When LaTi3NbN5 (Pmmn) is calculated with PBEsol, the formation energy is -1.65 eV/atom.

When the (120) surface of Li3VO4 (Pmn21) is calculated with PBEsol, the surface energy is 0.49 J/m2.

When Cd1 Rh4 Te2 Zn1 (I4/mmm, #139) is calculated with r2SCAN, the formation energy is -0.24 eV/atom.

As measured, PtS (P42/mmc) has a band gap of 0.64 eV (thermal gap). When cooperite (PtS) is calculated with r²SCANh, the calculated band gap is 1.54 eV.

We ran HSE06 on As1 Ca4 La1 Se4 (I4/m, #87) and found that its calculated band gap is 1.47 eV.

When NaGeSi2BO8 (P-1) is calculated with r²SCAN+rVV10, the shear modulus is 46 GPa and the Young's modulus is 113 GPa.

When the (0001) surface plane of Li1 Mg1 Na1 Sb1 Se4 Tl1 (R3m, #160) is calculated with r2SCAN, the surface energy is 0.23 J/m2.

We ran r2SCAN on Co5 Zn8 (I$\bar{4}$3m, #217) and found that its net magnetic moment is 0.00 μB/atom.

We ran r2SCAN on N6 Rb1 Sc3 Ti2 (P$\bar{3}$m1, #164) and found that its bulk modulus is 177 GPa.

We ran r2SCAN on HoBeSi (P4/nmm) and found that its mean energy of a set of vacancies is 1.42 eV.

When the (10$\bar{1}$7) surface plane of S1 Se1 Sn2 (R3m, #160) is calculated with r²SCAN+rVV10, the surface energy is 0.35 J/m2.

When Ti2BC (C2/m) is calculated with LDA, the shear modulus is 168 GPa and the Young's modulus is 402 GPa.

We ran r2SCAN on C3 Mo2 Tc2 (P$\bar{6}$m2, #187) and found that its density is 9.35 g/cm³, its energy above competing phases is 12 meV/atom, its cohesive energy is 6.78 eV/atom and its states at Fermi level is 0.25 per eV per atom.

We ran r2SCAN on B2 Cd1 Ir5 Mg1 Ni1 (P2/m, #10) and found that its adsorption energy of H2O less that of NH3 by r2SCAN is 0.48 eV.

We ran r2SCAN on the (103) surface plane of Mg11 S16 Sc1 Zn4 (I4/mmm, #139) and found that its surface energy is 0.65 J/m2.

We ran the study of a defect in HSE06 (with r²SCAN+rVV10's lattice and size correction) on F on O's site in Sb2O3 (Pccn) and found that its dopant donor level below the conduction-band bottom, by HSE06 is 0.29 eV, its defect's acceptor level by HSE06, above the valence-band top is 2.71 eV and its defect's deepest level by HSE06, from the nearer band edge is 0.29 eV.

When Ca4 Ge1 Si1 (P4/mmm, #123) is calculated with r2SCAN, the volume is 30.7 Å³/atom.

When Al35P36H3 (P3m1) is calculated with the study of doping limits (r²SCAN, against HSE06's band edges), the p-type doping limit above the valence-band top is 1.40 eV, the n-type doping limit below the conduction-band bottom is 0.76 eV and the lower doping limit is 0.76 eV.

When Ge1 Ni12 Sb3 (P4/mmm, #123) is calculated with r2SCAN, the density is 9.73 g/cm³, the energy above competing phases is 51 meV/atom, the cohesive energy is 4.31 eV/atom and the states at Fermi level is 0.68 per eV per atom.

We ran r2SCAN on Hf1 N20 Nb11 (Pm, #6) and found that its net magnetic moment is 0.00 μB/atom.

When Li1 Mn1 O9 P3 (P$\bar{6}$c2, #188) is calculated with r²SCAN+U, the density is 2.89 g/cm³ and the energy above competing phases is 55 meV/atom.

When C2 Hf1 Sc3 (R$\bar{3}$m, #166) is calculated with r2SCAN (remark: the magnetic order is undecided), the largest atomic moment is 0.51 μB, the magnetisation is 0.00 T, the size of the spin polarisation at Fermi level is 0.00 % and the lead of parallel spins over the best other order is 0.0 meV per magnetic atom.

When the (31$\bar{2}$) surface plane of Ge1 Os5 Ti4 (C2/m, #12) is calculated with r2SCAN, the surface energy is 2.94 J/m2.

We ran r²SCAN+rVV10 on a neutral Se-site vacancy in Ca3 Cd1 Se4 (I4/mmm, #139) and found that its change of the net moment by a vacancy is 0.00 μB.